Computed values

## PbSiAs2 (space group No. 160)
revPBE+D3(BJ) results
remark: without LO-TO splitting
highest phonon wavenumber at q = 0 (without LO–TO splitting): 453 cm⁻¹

## Co8Si3Ge (space group No. 6), (001) biaxial strain, ε = +1.5%
r2SCAN results
calculated bandgap energy: 0.00 eV

## SiGe7 (space group No. 8), (010) biaxial strain, ε = +1%
PBE results
density of states N(E) averaged over approximately E_F ± 0.2 eV: 0.028 states/eV per atom
energy relative to the unstrained structure: 2.135 meV atom⁻¹
average in-plane stress (tensile positive): 1.461 GPa

## Al3PAs2 (space group No. 156)
r2SCAN results
remark: doubtful: it includes the strain energy of another functional's geometry
enthalpy of formation: -0.67 eV atom⁻¹

## Rb2CrMo3O12 (space group R-3m)
PBE+U results
lattice parameter a: 7.312 angstrom
cell length c: 17.47 angstrom

## Zr4GeO10 (space group No. 71)
PBEsol results
remark: doubtful
conduction-band effective mass: 1.01 m_0

## TiMn2Bi (space group I4/mcm)
PBE results
enthalpy of formation: 0.34 eV atom⁻¹

## TiSSe, two-dimensional crystal, biaxial in-plane strain ε = -1.2%
PBEsol results
density of states N(E) averaged over approximately E_F ± 0.2 eV: 0.266 states/eV per atom

## BiIn3Se2Te4 (space group Cm)
PBE+D3(BJ) results
atomic volume: 29.1 Å3/atom

## GeSiC2 (space group No. 156)
PBE results
atomic volume: 11.3 Å3/atom

## InGa2AlSb4 (space group Cm), +1.5% uniaxial strain along [100]
MACE-MPA-0 (machine-learned potential) results
atomic volume: 31.5 Å3/atom

## Ba2TiZrO6 (space group No. 99)
PBEsol results
lowest optical phonon frequency at Γ (imaginary shown as negative): 90.01 cm⁻¹
direction-averaged optical dielectric constant: 5.364
isotropically averaged refractive index n(λ → ∞): 2.316
signed birefringence (n_ε − n_ω): -0.089

## KNaCo4Se4 (space group C2/m)
r2SCAN results
remark: doubtful: it includes the strain energy of another functional's geometry
enthalpy of formation: -0.51 eV atom⁻¹

## SnGeS2 (space group No. 26)
rev-vdW-DF2 results
volumetric mass density: 4.671 g/cm3
average nearest-neighbor distance: 2.500 angstrom
lattice parameter a: 3.844 angstrom
cell parameter along the b axis: 4.331 angstrom
cell length c: 10.91 angstrom
average Sn-site bond length (8 nearest neighbors): 3.072 angstrom

## SrSbP (space group No. 129), (001) biaxial strain, ε = +2.4%
PBE+D3 results
remark: doubtful: the k-mesh, or the interpolation on it, may be too coarse
density of states N(E) averaged over approximately E_F ± 0.2 eV: 0.118 states/eV per atom

## ScB7N8 (space group No. 35)
PET-OMat-S+D3(BJ) (machine-learned potential) results
lowest optical phonon frequency at Γ (imaginary shown as negative): -328.5 cm⁻¹